Computed values

According to DFT-PBEsol, the band of the Si-O stretch of OH bonded to Si (mixed with the antisymmetric Si-O stretch of OH bonded to Si; the higher in wavenumber of 2 such; 3 modes per cell) at the reacting site after the step O-H* + HfCl4 → O-HfCl3* + HCl on α-quartz SiO2(0001) with 9.7 geminal silanols per nm² (1.4 nm² surface cell) (remark: the product may have lower forms) has an average bond length for the stretching mode of 1.619 Å. At the DFT-PBEsol level, the band of the C-C stretch of CH bonded to two C and two Ru (mixed with the Ru-C stretch of C bonded to two C and four Ru; bend of CH bonded to two C and two Ru; the lower in wavenumber of 2 such; one mode per cell) at the reacting site after the step RuCp2 → C10H9Ru* + H* (RuCp2 dissociates at a C-H bond of a ring) on bare (0001)-oriented Ru (1.0 nm² surface cell) (remark: the product may have lower forms) shows an average bond length for the stretching mode of 1.508 Å. According to rev-vdW-DF2, the band of the Hf-N stretch of NH bonded to two Hf and Mo (mixed with the antisymmetric Hf-O stretch of OH bonded to two Hf; bend of OH bonded to two Hf and Mo; one mode per cell) at the reacting site after the step N-H* + MoO2Cl2 → N-MoO2Cl* + HCl on monoclinic HfO2(001) surface after amination, with 3.8 bridging NH2 per nm² and 3.8 bridging OH per nm² (1.1 nm² surface cell) (remark: the product may have lower forms) has an average bond length for the stretching mode of 2.167 Å.